DFT results

Q: What does HSE06 hybrid DFT give for the (11-20) surface of SrAg2Zn (R3m) (9.1 Å film)?
A: The calculated band gap is 0.0 eV.

Q: What does r2SCAN+D3(BJ) give for a Cd-on-In substitution ($\mathrm{Cd_{In}}$) in cubic Ag4 Bi1 In1 (F-43m) (1 of 4 replaced) (remark: doubtful: it includes the strain energy of another functional's geometry)?
A: The substitutional energy is 0.2 eV.

Task: estimate the DFT (PBEsol) result for an In-on-Hg substitution ($\mathrm{In_{Hg}}$) (9-fold site) in orthorhombic Ca5 Hg3 (Fmmm) (1 of 12 replaced).
Answer: substitutional energy 0.4 eV

Task: estimate the r2SCAN meta-GGA result for a neutral vacant Sn site ($\mathrm{Va_{Sn}}$) (site 2 of 2) in orthorhombic Pb5 Sn3 Te8 (Cmmm) (32-atom host supercell).
Answer: calculated largest E$_{g}$ near the Fermi energy 0.281 eV and calculated energy separation between the highest filled and lowest empty states 0.000 eV

Q: What does PET-MAD-S 1.6 (machine-learned potential) give for an Y-on-Ti substitution ($\mathrm{Y_{Ti}}$) in cubic dititanium carbide (1 of 32 replaced)?
A: The substitutional energy is 1.8 eV.

Task: estimate the r2SCAN meta-GGA result for neutral Fe on the vanadium site ($\mathrm{Fe_{V}}$) in rhombohedral Fe1 Ga1 Se8 V3 (R3m) (26-atom host supercell) (remark: doubtful: the cells may differ in a second way, such as a distortion that only some of them made, so their differences needn't come from the stated change).
Answer: maximum host-atom displacement 0.309 Å

Q: What does vdW-DF2 give for monoclinic S2 Se2 Ti1 Zr1 (P2/m) (remark: doubtful: the gap is so narrow that the bands may be crossed or inverted)?
A: The calculated band gap is 0.0 eV.

Q: What does r2SCAN meta-GGA give for As substituting for Sb in Zr6IrSb2 (P-62m) (8.33% As)?
A: The electronic density of states near the Fermi level (within about 0.4 eV) is 0.749 states/eV per atom.

Q: What does r2SCAN meta-GGA give for the (010) surface plane of orthorhombic Pd2 Si1 Yb1 (Pnma) (film thickness 3.4 Å) (remark: doubtful)?
A: The electronic density of states near the Fermi level (within about 0.2 eV) is 3.768 states/eV per atom.

Q: What does r2SCAN+rVV10 give for MoCr4 (I4/m)?
A: The volume is 12 Å³/atom.

Q: What does MACE-MPA-0 (machine-learned potential) give for the (10-11) surface plane of rhombohedral Co2 Sn4 Zn1 (R-3m) (film thickness 3.6 Å)?
A: The surface energy γ is 0.7 J/m².

Task: estimate the HSE06 hybrid DFT result for monoclinic Ba6 Ge4 In1 Zn3 (C2).
Answer: calculated band gap 0.0 eV